Calculated properties

Task: estimate the r2SCAN result for AgIrHf (Cmcm, orthorhombic) (on the lattice of HfIrCu).
Answer: incompressibility 264 GPa

Task: estimate the PBEsol result for Ru₈Pd (I4/mmm, tetragonal).
Answer: incompressibility 320 GPa

Q: What does SOGGA11 give for NiAg₂ (P3̄m1, trigonal)?
A: The incompressibility is 101 GPa.

Q: What does PET-OMat-S (machine-learned potential) give for NbHf₂CrN₄ (I4̄m2, tetragonal)?
A: The incompressibility is 246 GPa.

Q: What does PBEsol give for PbTi₂N (R3̄m, rhombohedral)?
A: The incompressibility is 132 GPa.

Task: estimate the r2SCAN result for FeHfAs (P6̄2m, hexagonal) (remark: not the ground state; doubtful).
Answer: incompressibility 167 GPa

Task: estimate the r2SCAN result for HfCr4Al3 (P4/mmm).
Answer: incompressibility 126 GPa

Q: What does MACE-MPA-0 (machine-learned potential) give for Al₅Ir₃Pt₂ (P4/mmm, tetragonal)?
A: The incompressibility is 242 GPa.